First-principles data

Within r2SCAN, Ti3MoSi4 [Pm] is found to have a D(E) averaged from about 0.2 eV below to about 0.2 eV above E_F of 0.535 states/eV per atom.
Au2CuGa [P4/mmm] was studied in mBEEF, where its D(E) averaged from about 0.2 eV below to about 0.2 eV above E_F equals 0.275 states/eV per atom and its mean Fermi velocity ⟨v_F⟩ equals 11.25 10⁵ m/s.